According to r2SCAN+rVV10, CrSnS3 in R-3 has a bulk modulus B0 of 30 GPa.